ordinary Si–Si bond with additional S in the vicinity of the interface of SiO2 with (001) silicon (model 2), 1.9 Å into the Si from interface 1 | TASK (remark: one site in one model; one charge is only metastable; the passivant doesn't stay bonded at the defect; the defect moves or rebonds away from this site; the same calculation in HSE06 missed its lab check) | transition level above valence band of Si (+2/0): -0.76 eV | transition level above valence band of Si (+1/0): -0.95 eV